Calculated properties

| formula | symmetry | system | functional | remark | top zone-centre optical mode [cm⁻¹] |
|---|---|---|---|---|---|
| tetragonal Bi₂Mn₂Ba | I4/mmm, tetragonal | pressurized to 1.5 GPa | r2SCAN | without LO-TO splitting | 191 |